AgMgCa (P-62m, #189)
functional: r2SCAN
plasma frequency: 4.69 eV
√⟨v_F²⟩: 6.45 ×10⁵ m/s
ρ<sub>0λ</sub> product: 15.3 ×10⁻¹⁶ Ω m²
lowest plasma frequency ω<sub>p</sub>: 4.51 eV
maximum plasma energy ħω_p: 5.05 eV
best-axis ρλ: 13.6 ×10⁻¹⁶ Ω m²

Sc3GeTe2 (C2/c)
functional: r2SCAN
plasma frequency: 3.20 eV
√⟨v_F²⟩: 4.86 ×10⁵ m/s
ρ<sub>0λ</sub> product: 24.1 ×10⁻¹⁶ Ω m²
lowest plasma frequency ω<sub>p</sub>: 2.89 eV
maximum plasma energy ħω_p: 3.39 eV
best-axis ρλ: 21.2 ×10⁻¹⁶ Ω m²

Ti2Ni-type CoHf<sub>2</sub>
functional: r2SCAN
plasma frequency: 1.95 eV
√⟨v_F²⟩: 1.87 ×10⁵ m/s
ρ<sub>0λ</sub> product: 25.7 ×10⁻¹⁶ Ω m²

AlAg<sub>3</sub>Mg<sub>2</sub> (Cmmm, #65)
functional: r2SCAN
plasma frequency: 6.93 eV
√⟨v_F²⟩: 11.9 ×10⁵ m/s
ρ<sub>0λ</sub> product: 12.6 ×10⁻¹⁶ Ω m²
lowest plasma frequency ω<sub>p</sub>: 6.52 eV
maximum plasma energy ħω_p: 7.43 eV
best-axis ρλ: 11.0 ×10⁻¹⁶ Ω m²